Computed values

bare Cu(111), reaction Mo(PhEt)2 → MoC8H10* + C8H10* (Mo(PhEt)2 = bis(ethylbenzene)molybdenum), 1.48 nm² cell, gas at 10 Pa / transition-state theory on rev-vdW-DF2//r2SCAN+rVV10 (remark: this method missed its lab check on sticking probabilities; a structure isn't fully relaxed; the path was followed in a higher electronic state; the saddle may be that of another motion; with estimated vibrations) / log10(k_−1/s⁻¹) for the reverse step at 250 °C -0.7
a-HfO₂ slab with 6.7 surface OH per nm², reaction O-H* + ZrCp(NMe2)3 → O-Zr(C5H5)(NMe2)2* + HNMe2 (ZrCp(NMe2)3 = (cyclopentadienyl)tris(dimethylamido)zirconium) at a full inhibitor layer of (dimethylamino)trimethylsilane (bound by SiMe3(NMe2) + H* → SiC3H9* + C2H7N; 2.5 per nm²), 1.19 nm² surface unit cell / r2SCAN+rVV10 (remark: not checked against measurements; a surface atom is drawn up, over an unknown barrier; one patch of a glass that a learned potential made) / ΔE_r for forming the adsorbed products from the non-interacting reactants 0.37 eV
clean (110) facet of W, reaction [C3H4F3S]* + Hf(NMe2)4 → NMe2* + [C3H4F3S]Hf(NMe2)3 (Hf(NMe2)4 = tetrakis(dimethylamido)hafnium) at a full inhibitor layer of CF3C2H4SH (bound by CF3C2H4SH → C3H4SF3* + ½ H2; 6.1 per nm²), less one molecule per cell,, 1.48 nm² surface unit cell / rev-vdW-DF2//r2SCAN+rVV10 (remark: not checked against measurements; an inhibitor lifts off the surface, over an unknown barrier; from a constrained structure, not a true saddle; the reference layer relaxed to a lower form) / apparent barrier (transition state vs. separated reactants) 6.83 eV / E_a from the adsorbed state 7.33 eV
model of the native oxide film on cobalt, wurtzite CoO(0001) with bridging OH at a surface density of 5.7 nm⁻², reaction O-H* + HfCl4 → O-HfCl3* + HCl at a full inhibitor layer of (dimethylamino)trimethylsilane (bound by SiMe3(NMe2) + H* → SiC3H9* + C2H7N; 2.8 per nm²), less one molecule per cell,, lateral cell area 1.40 nm², under 10 Pa of gas / transition-state theory on HSE06-D3(BJ)//r2SCAN+rVV10 (remark: not checked against measurements; from a constrained structure, not a true saddle; the products lie above the transition state; with estimated vibrations) / E_a(from adsorbed state, 250 °C) in the Arrhenius rate law 1.00 eV / base-10 logarithm of the unimolecular rate constant from the adsorbed state in s⁻¹ at 250 °C 3.5 / base-10 logarithm of the reactive sticking coefficient, 250 °C 0.0
SiOCH, modeled as methylated amorphous SiO₂ with 2.8 Si-CH₃ and 1.4 OH per nm², reaction O-H* + TiI4 → O-TiI3* + HI at a full inhibitor layer of (dimethylamino)trimethylsilane (bound by SiMe3(NMe2) + H* → SiC3H9* + C2H7N; 0.7 per nm²), lateral cell area 1.45 nm², under 10 Pa of gas / transition-state theory on ωB97M-V//r2SCAN+rVV10 (remark: not checked against measurements; one patch of a glass that a learned potential made; the slab may have a lower form; with estimated vibrations) / E_a(from adsorbed state, 400 °C) in the Arrhenius rate law 1.01 eV / base-10 logarithm of the unimolecular rate constant from the adsorbed state in s⁻¹ at 400 °C 5.7 / log10(k_−1/s⁻¹) for the reverse step at 400 °C 6.8 / −k_B d ln k_des/d(1/T) of the gaseous product at 400 °C 0.33 eV / log10 of the desorption rate constant of the gaseous product in s⁻¹ at 400 °C 11.7 / base-10 logarithm of the reactive sticking coefficient, 400 °C -7.4
amorphous Si3N4 with 4.3 NH2 and 4.3 NH per nm², reaction APTES → SiC9H23NO3* (in which the surface's N-Si bond parts; APTES = (3-aminopropyl)triethoxysilane), 1.16 nm² cell, gas at 10 Pa / transition-state theory on HSE06-D3(BJ)//r2SCAN+rVV10 (remark: r2SCAN+rVV10 missed its lab check on sticking probabilities; its edge-sharing tetrahedra may be unusually reactive; one patch of a glass that a learned potential made; other bonds change too; the slab has a lower form) / log10(k_−1/s⁻¹) for the reverse step at 250 °C -2.3
clean (100) surface of TiN, trimethylindium adsorbed on a full inhibitor layer of aniline (bound by aniline → C6H6N* + ½ H2; 4.5 per nm²), less one molecule per cell,, lateral cell area 1.78 nm², under 10 Pa of gas / transition-state theory on rev-vdW-DF2//r2SCAN+rVV10 (remark: not checked against measurements; with estimated vibrations) / log10(θ) at adsorption-desorption equilibrium for the intact molecule, 250 °C, reactions ignored -6.5
bare WC(0001), ending in W, reaction Ru(EtCp)2 → C14H17Ru* + H* (by C-H scission; Ru(EtCp)2 = bis(ethylcyclopentadienyl)ruthenium) at a full inhibitor layer of (dimethylamino)trimethylsilane (bound by SiMe3(NMe2) → SiC4H12N* + CH3*; 1.1 per nm²), 0.88 nm² cell, gas at 10 Pa / transition-state theory on optB88-vdW//r2SCAN+rVV10 (remark: not checked against measurements; an unconfirmed saddle; with estimated vibrations) / log10(k_−1/s⁻¹) for the reverse step at 250 °C 4.0 / base-10 logarithm of the reactive sticking coefficient, 250 °C -0.3
cobalt (0001) with 100% of its fcc hollows filled by adsorbed H, reaction MoO2Cl2 → MoOCl2* + O*, 0.84 nm² surface unit cell / RPBE//r2SCAN+rVV10 (remark: not checked against measurements) / ΔE_r for forming the adsorbed products from the non-interacting reactants 3.47 eV
clean (111) facet of Pt, reaction Ru(cymene)(chd) → C16H21Ru* + H* (by C-H scission; Ru(cymene)(chd) = (1,3-cyclohexadiene)(p-cymene)ruthenium), lateral cell area 1.07 nm², under 10 Pa of gas / transition-state theory on optB88-vdW//r2SCAN+rVV10 (remark: r2SCAN+rVV10 missed its lab check on sticking probabilities; a higher saddle may lie on the way; crowded by its periodic images; its electronic state is in doubt; the adsorbed molecule has a nearly broken bond) / E_a(from adsorbed state, 250 °C) in the Arrhenius rate law 1.00 eV / base-10 logarithm of the unimolecular rate constant from the adsorbed state in s⁻¹ at 250 °C 3.0
hydroxylated monoclinic ZrO2(-111), with 4.5 bridging OH per nm², reaction O-H* + MoO2(acac)2 → O-MoO2(acac)* + Hacac (MoO2(acac)2 = bis(acetylacetonato)dioxomolybdenum), 1.33 nm² cell, gas at 10 Pa / transition-state theory on r2SCAN+rVV10 (remark: this method missed its lab check on sticking probabilities; includes a rearrangement of the surface; with estimated vibrations) / log10(r_net / s⁻¹) per site at 150 °C, competing reactions neglected 2.5 / log10(r_net / s⁻¹) per site at 250 °C, competing reactions neglected 4.0 / log10(r_net / s⁻¹) per site at 350 °C, competing reactions neglected 4.1 / log10(r_net / s⁻¹) per site at 450 °C, competing reactions neglected 4.0
a-Al₂O₃ slab with 7.2 surface OH per nm², reaction O-H* + WOCl4 → O-WOCl3* + HCl at a full inhibitor layer of aniline (bound by aniline + OH* → C6H6N* + H2O; 4.5 per nm²), lateral cell area 1.11 nm², under 10 Pa of gas / transition-state theory on optB88-vdW//r2SCAN+rVV10 (remark: not checked against measurements; from a constrained structure, not a true saddle; its electronic state is in doubt; one patch of a glass that a learned potential made; the final products' energy is unknown; the slab has a lower form; with estimated vibrations) / log10(r_net / s⁻¹) per site at 250 °C, competing reactions neglected -35.7 / log10(r_net / s⁻¹) per site at 400 °C, competing reactions neglected -27.9 / log10(r_net / s⁻¹) per site at 550 °C, competing reactions neglected -22.9